Within DFT (r2SCAN), monoclinic Li<sub>4</sub>GdOsO<sub>6</sub> (lithium gadolinium osmium oxide) (#5) is found to have a m<sub>e</sub>* (DOS) of 8.9 mₑ, a N<sub>C</sub> (300 K) of 6.7e+20 cm^-3, a separation between the lowest conduction band and the next one of the same spin of 0.12 eV, an effective hole mass of 18 mₑ, a DOS effective mass m*<sub>DOS</sub> (holes) of 25 mₑ and a valence-band effective DOS at room temperature of 3.1e+21 cm^-3.
Within DFT (r2SCAN), orthorhombic TlNpTaO<sub>6</sub> (thallium neptunium tantalum oxide) (#74) is found to have a m<sub>e</sub>* (DOS) of 4.0 mₑ, a N<sub>C</sub> (300 K) of 2e+20 cm^-3, a separation between the lowest conduction band and the next one of the same spin of 0.00 eV, a DOS effective mass m*<sub>DOS</sub> (holes) of 31 mₑ, a valence-band effective DOS at room temperature of 4.3e+21 cm^-3 and a splitting between the top valence band and the next same-spin band of 0.00 eV.